First-principles data

## Sr2Ni3ZnAs4 (P-4m2)
DFT (r2SCAN) results
colour parameter L*: 61
a* coordinate in CIELAB color space: 6
b*: -6
C* value in CIELAB color space: 9

## Ce₃Rh₄Si₄ (Immm, #71)
DFT (r2SCAN) results
n(Si 3p) per atom summed over filled states: 2.7
normalized first moment of the occupied Si 3p projected density of states about EF: -3.20 eV

## Ca₂P₂Pt (C2/m, #12)
DFT (r2SCAN) results
dNN(P–P): 2.21 Å
nearest-neighbour bond length d(Pt–P): 2.30 Å
nearest-neighbour bond length d(Ca–P): 2.94 Å

## MgRh₅Y₄ (P4/mmm, #123)
DFT (r2SCAN) results
elastic constant C11: 182 GPa
elastic constant C12: 85.7 GPa
elastic constant C13: 82.2 GPa
elastic constant C33: 195 GPa
elastic constant C44: 41.3 GPa
elastic constant C66: 45.6 GPa

## Zr3Ti2Ge3 (P63/mcm)
DFT (r2SCAN) results
mean atomic volume: 18.1 Å3/atom

## AuO₄S (Pbca, #61)
r2SCAN+rVV10 shifted to the HSE06 gap results
refractive index na at 589 nm: 2.16
RI at 589 nm (along b): 2.00
index of refraction for c-polarized light (589 nm): 2.55

## F₄MgNi (Cmmm, #65)
r2SCAN+U shifted to the HSE06 gap results
long-wavelength limit of the optical refractive index n∞: 1.46
high-frequency relative permittivity: 2.14
n(589 nm): 1.47
static electronic birefringence: 0.026
birefringence value (Δn) at λ = 589 nm: 0.028
Vd: 89

## C₆H₁₀N₄ (P2₁/c, #14)
r2SCAN+rVV10 results
electron m* at 4° relative to [101̄]: 0.98 mₑ
electron m* at 17° relative to [101]: 2.0 mₑ
electron m* (∥ b): 43 mₑ

## AgMoSc₂ (P4/mmm, #123)
DFT (r2SCAN) results
size of the Mo NMR quadrupolar coupling CQ: 4.13 MHz
highest-frequency Mo NQR line: 1.24 MHz
principal EFG component Vzz at the Ag site: -9.56 ×10²¹ V/m²
Ag quadrupolar asymmetry parameter ηQ: 0.02

## Sr2BiSbO6 (P21/c)
DFT (r2SCAN) results
splitting of the top two valence bands: 0.00 eV

## Cs3TmSc2Te6 (C2/m)
hybrid DFT (HSE06) results
remark: 4f levels left out
computed Eg^dir: 2.27 eV
bandgap calculated with spin–orbit coupling (SOC): 1.36 eV
computed minimum direct band gap with spin-orbit coupling: 1.98 eV

## FeRh₃Zn₂ (P4/mmm, #123)
DFT (r2SCAN) results
450 nm reflectance: 58 %
550 nm reflectance: 56 %
633 nm reflectance: 56 %
650 nm reflectance: 57 %